{"compound": "Li₂HfWO₆", "space_group": "R3", "method": "r²SCAN, for one domain at 0 K", "size of the longitudinal piezoelectric coefficient d along c [pC/N]": 5.0}
{"compound": "Li₇TaO₆", "space_group": "R3", "method": "r²SCAN, for one domain at 0 K", "size of the longitudinal piezoelectric coefficient d along c [pC/N]": 0.0}
{"compound": "Ca₂ScVO₆", "space_group": "R3", "method": "r²SCAN, for one domain at 0 K", "size of the longitudinal piezoelectric coefficient d along c [pC/N]": 28.0}
{"compound": "CaNH", "space_group": "R3m", "method": "r²SCAN, for one domain at 0 K", "size of the longitudinal piezoelectric coefficient d along c [pC/N]": 6.9}